Computed values

With HSE06 on r2SCAN geometries, we obtain for an O atom (neighbours Ga at 1.83 Å (which has 4 O), In at 2.20 Å (6 O), In at 2.27 Å (6 O); H at 2.10 Å; 2.1 Å from the defect) at interstitial H (charge 0; as H on metal; nearest metals In at 2.3 Å, Ga at 2.3 Å, In at 2.4 Å, Ga at 2.4 Å and Ga at 2.9 Å) in amorphous In-Ga-Zn oxide (In:Ga:Zn = 2:2:1) (remark: a learned potential made the glass; this form is never the stable one in HSE06) an integrated s spin density within the atom's PAW sphere of 0.008 electrons and an on-site p spin magnetisation within the PAW radius of 0.103 electrons. Calculations on a short-circuited TiN(111)/Al₀.₆₇Sc₀.₃₃N(0001)/TiN(111) capacitor with a wurtzite film and Ti-terminated electrodes (8 cation planes thick, ordered alloy with zigzag chains of the rarer cation, rock-salt TiN strained to fit the film, abrupt single-domain model, with 1 N added for each outermost cation at its top interface) with PBEsol on r2SCAN+rVV10 geometries (remark: not checked against measurements; the electrode is strained by up to 5.6%; an electrode reconstructed; such voltages were far off in lab checks, mostly with the wrong sign) yield a top-minus-bottom electron barrier asymmetry at D = 0, expressed as a voltage of 0.83 V. Calculations on LiRhIn₂ (Fm-3m, cubic) with r2SCAN yield a lattice parameter a of 6.465 angstrom. Calculations on an Al atom (in C3H7AlO; bonded to O, and to 2 O of the surface) of the adsorbed product of the step O-AlMe(OiPr)* + H → O-Al(OiPr)* + CH4 (earlier: AlMe2(OiPr) monomer binds at O-H and loses Me as CH4) on low-cristobalite SiO₂ (101) facet terminated by single silanols at 4.9/nm² (surface concentration Γ = 0.61 nm⁻²) with HSE06 ΔSCF on r2SCAN+rVV10 geometries (remark: not checked against measurements; the product may have lower forms) yield an Al 2p3/2 BE shift from Al coordinated to O and 2 C in dimethylaluminum isopropoxide (DMAI) vapor of 0.60 eV. With RPBE//r2SCAN+rVV10, we obtain for the ligand transfer F* + AlCl(CH3)2 → CH3* + AlFCl(CH3), which hands CH3 to a top Hf atom (originally bonded to 6 F) on HfF4(100) (1.52 nm² cell) (remark: r2SCAN+rVV10 missed its lab check on barriers; a higher saddle may lie on the way; a lower path may exist; the barrier may be largely the molecule's release from another site) an energy barrier from the adsorbed state of 1.14 eV, a relative energy of the transition state, with the separated reactants as zero of 0.84 eV, an energy barrier of the back reaction from the adsorbed products of 0.92 eV and an overall barrier including desorption (largest rise from any state to a later one) of 1.14 eV. With HSE06, we obtain for a Fe atom occupying an In lattice site (Fe_{In}) in InP a r_min(Fe–P), charge state q = 0 of 2.38 angstrom, a Fe off-site displacement, q = 0 of 0.03 angstrom, a r_min(Fe–P), charge state q = -1 of 2.41 angstrom and a Fe off-site displacement, q = -1 of 0.05 angstrom. With PBEsol + transition-state theory with r2SCAN vibrations, we obtain for NiSi (Pnma, orthorhombic) (0.2 atomic percent excess nickel) (remark: the same calculation in r2SCAN missed its lab check on diffusion in compounds; a lower path may exist) an E_a(Ni, ∥ c, 300 °C) for net transport, non-tracer of 2.43 eV, a log10 of the mass-transport (non-tracer) diffusion coefficient of Ni along the c axis in cm²/s at 100 °C of -33.2, a log10 of the mass-transport (non-tracer) diffusion coefficient of Ni along the c axis in cm²/s at 300 °C of -21.8 and a log10 of the mass-transport (non-tracer) diffusion coefficient of Ni along the c axis in cm²/s at 400 °C of -18.6. Calculations on the gas-phase abstraction pathway from WBr₅ + CH₃ to WBr₄ + CH₃Br with ωB97X-D3(BJ) yield a Δ_rS(298 K, 1 bar) of 1.3 J/(mol K) and a zero-point energy correction to the reaction enthalpy of 17.3 kJ mol⁻¹. Calculations on interstitial oxygen in amorphous indium gallium oxide (In:Ga = 1:1) (at a site where it rests at charge 0 as a peroxide ion, with O bonded to Ga at 1.93 Å, and O bonded to Ga at 1.87 Å, Ga at 1.91 Å, Fermi level at the conduction band minimum, against ½O2) with r2SCAN (remark: a learned potential made the glass; not checked against measurements, and a related check on crystals missed; one site in one model) yield an energy of formation for charge state 0 of 1.23 eV and an energy of formation for charge state -2 of -0.56 eV. With r2SCAN+rVV10, we obtain for indium-doped wurtzite GaN (16.7% of cation sites) ((0001) film, ε_xx = ε_yy = -1%, single SQS cell (Ga₄₀In₈N₄₈)) (remark: not checked against measurements) a lattice parameter a of 3.204 angstrom and a lattice constant c of 5.289 angstrom. Calculations on a Zn atom (bonded to 4 O; 3.68 Å from the defect) at an O vacancy (charge 0; the missing O was bonded to 2 Ga and 1 Zn; nearest metals Ga at 1.4 Å, Ga at 1.4 Å, Zn at 2.1 Å, In at 3.1 Å and Zn at 3.2 Å) in amorphous mixed oxide of indium, gallium and zinc in the atomic proportions 1:1:2 with LAK on r2SCAN geometries (remark: such values missed their lab check; a learned potential made the glass) yield a nuclear quadrupole coupling constant C_Q of ⁶⁷Zn of 18.2 MHz. With LDA, we obtain for scandium-doped wurtzite GaN (12.5% of cation sites) (no applied stress, one SQS realization with cell contents Ga₄₂Sc₆N₄₈) (remark: not checked against measurements) a longitudinal wave velocity along the c axis at constant electric displacement of 7.67 km/s. With PBEsol, we obtain for layered hexagonal GaN co-doped with 12.5 cat% Ca and 12.5 cat% Ti, held flat (no applied stress, one SQS realization with cell contents Ga₃₆Ca₆Ti₆N₄₈) (remark: not checked against measurements) a lattice parameter a of 3.418 angstrom and a lattice constant c of 4.623 angstrom. Calculations on a Sn atom occupying a Te lattice site (Sn_{Te}) in ZnTe (μ_i = μ_i(pure element) for every species) with r2SCAN+rVV10 with HSE06 band edges (remark: not checked against measurements) yield a defect formation energy with E_F halfway between the VBM and CBM of 2.81 eV and an equilibrium charge state for a mid-gap Fermi level of -1 e. Calculations on the gas-phase reaction ZnMe(OtBu) → ZnMe + OtBu with PBE0-D3(BJ) yield a r(Zn-O), leaving ligand, reactant geometry of 1.769 angstrom, a total Wiberg-Mayer bond index to the leaving ligand of 0.41, a relaxed force constant of the breaking bond of 334 N/m, a sum of Bader atomic charges over the leaving ligand in the reactant of -0.64 e and an unrelaxed electronic dissociation energy of 373 kJ mol⁻¹. Calculations on a Zn atom (bonded to 4 O; 3.26 Å from the defect) at an O vacancy holding one H (charge +1; as H on metal; the missing O was bonded to 2 In and 1 Ga; nearest metals In at 2.0 Å, In at 2.1 Å, Ga at 3.0 Å, In at 3.3 Å and Zn at 3.3 Å) in amorphous In-Ga-Zn oxide (In:Ga:Zn = 1:2:1) with HSE06 on r2SCAN geometries (remark: such values missed their lab check; a learned potential made the glass) yield a nuclear quadrupole coupling constant C_Q of ⁶⁷Zn of -16.7 MHz. With HSE06 on r2SCAN geometries, we obtain for an O atom (bonded to 4 In; 3.06 Å from the defect) at interstitial H (charge -1; as a hydroxyl; nearest metals In at 2.6 Å, In at 2.6 Å, In at 2.6 Å, In at 2.8 Å and In at 3.1 Å) in amorphous indium-gallium oxide (3:1 In:Ga) (remark: such values missed their lab check; a learned potential made the glass; it may ionize in a larger cell; metals trap two of the electrons, and in HSE06 such forms are almost never as stable as charge +1; includes a lasting rearrangement of the glass) a C_Q (e²qQ/h) of ¹⁷O of -2.00 MHz. Calculations on an O atom (bonded to 1 In, 1 Ga and 2 Zn at 1.84 to 2.19 Å) (the higher in coupling of 2 such) in amorphous mixed oxide of indium, gallium and zinc in the atomic proportions 2:1:3 (pristine, quenched model 2) with LAK on r2SCAN geometries (remark: such values missed their lab check; a learned potential made the glass) yield a C_Q (e²qQ/h) of ¹⁷O of 2.00 MHz. With harmonic transition-state theory on RPBE//rev-vdW-DF2, we obtain for the surface reaction C₂H₄* → CH₂CH* + H* on the Al-terminated γ-TiAl(110) surface (remark: the reactant is unbound in this method, so this means little) a log₁₀ of the forward rate constant k_f (s⁻¹) at 200 °C of 9.5, a log₁₀ of the forward rate constant k_f (s⁻¹) at 300 °C of 10.1 and a log₁₀ of the forward rate constant k_f (s⁻¹) at 400 °C of 10.6. Calculations on the initial uptake of tetrakis(dimethylamido)hafnium after the inhibitor bis(dimethylamino)dimethylsilane (100 Pa; a layer with a one-molecule gap in each cell wherever it stays) on bare W(110) versus β-Si₃N₄(0001) with 6.0 OH and 6.0 NH per nm² (under 10 Pa of precursor) with transition-state theory on rev-vdW-DF2//r2SCAN+rVV10 (no better than guessing on published processes) (remark: this method missed its lab check on sticking probabilities; first steps on ideal surfaces, not a film's selectivity; the slab has a lower form; this approach missed its lab check on selectivity; uptake on W(110) may be too high; uptake on hydroxylated Si3N4 may be too high) yield a base-10 logarithm of the W(110)-to-hydroxylated-Si₃N₄ uptake rate ratio at 150 °C of 0.0, a base-10 logarithm of the W(110)-to-hydroxylated-Si₃N₄ uptake rate ratio at 250 °C of 0.0 and a base-10 logarithm of the W(110)-to-hydroxylated-Si₃N₄ uptake rate ratio at 350 °C of 0.3. Calculations on SiH₃(NiPr₂) adsorbed on fluorinated β-Ga₂O₃(010) with 2.9 terminal and 8.7 bridging F per nm² (coverage 0.73 per nm², reacted: split into SiC6H16N (on F) and H (on Ga), 1 Si-H bond opened) with ωB97M-V//r2SCAN+rVV10 (remark: not checked against measurements; the surface is metastable, as it has a lower form; other products may be lower) yield a ΔE_ads, reactive, from the gas phase (exothermic < 0) of -2.13 eV. Calculations on La4C2Br5 (Immm) (r2SCAN structure, axes a < b < c) with HSE06 (remark: without dispersion, so weakly bound layers or chains may lie too far apart) yield a ballistic conductance per unit area across the (001) plane of 0.0110 ×10¹⁵ S/m², a ballistic conductance per unit area across the (100) plane of 0.194 ×10¹⁵ S/m², a ballistic conductance per unit area across the (010) plane of 0.0497 ×10¹⁵ S/m², a ballistic conductance per unit area across the (110) plane of 0.175 ×10¹⁵ S/m², a ballistic conductance per unit area across the (101) plane of 0.190 ×10¹⁵ S/m² and a ballistic conductance per unit area across the (011) plane of 0.0454 ×10¹⁵ S/m². With LDA, we obtain for (Mg, Si)-codoped w-AlN with Mg on 12.5% and Si on 12.5% of cation sites (no applied stress, one SQS realization with cell contents Al₃₆Mg₆Si₆N₄₈) an ε_⊥^S (static, E ⊥ c) of 8.38 and a static dielectric constant along c at fixed strain of 9.79. With PBE0-D3(BJ)/SMD//B3LYP-D4 with no outer waters, we obtain for the aqueous conversion of [Ga(H2PO4)2(H2O)4]⁺ (octahedral, singlet, ligand bound by 2 phosphoryl O, protonated at phosphoryl O ×4) to [Ga(H2PO4)(H3PO4)(OH)(H2O)3]⁺ (octahedral, singlet, ligand bound by 2 phosphoryl O, protonated at phosphoryl O ×5) (balanced by liquid water; ligand, in any protonation state: phosphate) (remark: not checked against measurements) a standard ΔG at 25 °C of 2.7 kJ mol⁻¹. Calculations on a complex of N at an interstitial site and a Nb atom occupying a Hf lattice site (Nᵢ–Nb_{Hf}) in monoclinic HfO₂ (P2₁/c, monoclinic) (charge +2, C1 symmetry, atom: the defect's N, with 2 O, 1 Nb and 1 Hf as neighbours) with r2SCAN yield an Einstein wavenumber ν̃_E in the stiffest direction with the remaining atoms held fixed of 727 cm^-1, a middle principal Einstein frequency of the atom with the rest of the lattice held fixed of 592 cm^-1 and a lowest vibrational wavenumber from the single-atom partial Hessian (all other atoms frozen) of 524 cm^-1. Calculations on In-As bond breaking by H₃PO₄(aq) in InAs modeled as an InCl₂(H₂O)-AsH₂ cluster (3 additional explicit H₂O, etchant at 1 mol L⁻¹, path starting with binding of the new group at the metal center) with PBE0-D3(BJ)/SMD//B3LYP-D4 (remark: this method missed its lab check; includes the metal's uptake of water; the metal may hold too few waters) yield a Gibbs free energy of the product complex relative to the separated reactants at 25 °C of 35.5 kJ mol⁻¹. Calculations on the aqueous-phase complexation reaction Sn(OH)₄(H₂O)₂ + C₂H₈O₇P₂ ⇌ Sn(C₂H₆O₇P₂)(OH)₂(H₂O)₂ + 2 H₂O (ligand, in any protonation state: 1-hydroxyethane-1,1-diphosphonate) with ωB97M-V/C-PCM//B3LYP-D4 with no outer waters (remark: not checked against measurements, and ωB97M-V/SMD's mean absolute error on binding constants is 8.1 log units) yield a log K at 25 °C of 15.2. With rev-vdW-DF2, we obtain for C2H5 adsorbed on Cu(111) (remark: this method missed its lab check) an energy of formation from CH₄(g) and H₂(g) of 1.63 eV. With PBEsol, we obtain for antipolar orthorhombic (Pbca) ZrO2 with Y on 12.5% of the cation sites and compensating vacancies on 3.12% of the O sites, with the dopants filling adjacent cation planes in turn, normal to the polar phase's b axis (Zr₂₈Y₄O₆₂ supercell, cell shape and volume relaxed to zero stress) (remark: not checked against measurements; the polar phase is strongly distorted) an E − E_Pca2_1 of -1.2 meV per formula unit. Calculations on the etch step *RhBr + *Br → RhBr2(g) (the Rh is an adatom, and takes Br from the terrace) on Rh(111) with 1.0 Br per nm² on its terrace (0.99 nm² cell) with RPBE//r2SCAN+rVV10 (remark: not checked against measurements; its electronic state is in doubt; r2SCAN+rVV10's magnetism here may be an artefact; the open-shell product is less sure; the saddle may be that of another motion) yield an overall barrier including desorption (largest rise from any state to a later one) of 3.11 eV. Calculations on the second intermediate in the aqueous cleavage of the Si-Si bond of SiH3-SiH3 (a cluster model of silicon) by water (helped by ethylenediamine) (3 further explicit waters, etchant at 1 mol/L, associative path; at this point: with the bond broken and a new group on the center) with B3LYP-D4/C-PCM yield a Si–Si distance to the leaving group of 7.816 angstrom, a length of the new Si-O bond of 1.646 angstrom and an angle subtended at the central atom by the added group and the leaving group of 3 °. With transition-state theory with Eckart tunneling on ωB97M-V//ωB97X-D3(BJ), we obtain for the gas-phase oxidative addition PtCl2(CO) + SiH4 → PtH(SiH3)Cl2(CO) (remark: this method missed its lab check on rates; in ωB97M-V at 300 °C it's limited by collisions, so only an upper bound; part of the path wasn't followed, so the barrier may be higher; overstated, as the saddle lies below the reactants; may be far slower at low pressure) a log10 k at 100 °C (high-pressure limit, k in cm³ molecule⁻¹ s⁻¹) of -9.4, a log10 k at 200 °C (high-pressure limit, k in cm³ molecule⁻¹ s⁻¹) of -9.3, a log10 k at 300 °C (high-pressure limit, k in cm³ molecule⁻¹ s⁻¹) of -9.3 and a log10 k at 400 °C (high-pressure limit, k in cm³ molecule⁻¹ s⁻¹) of -9.3.